First-principles data

With r²SCAN+SOC, we obtain for CsFr2H4Pt2Rb (Amm2, #38) a ΔE_mix vs. Amm2 Fr3CsPt2H4 and Amm2 CsRb3Pt2H4 of 5.030 meV atom⁻¹.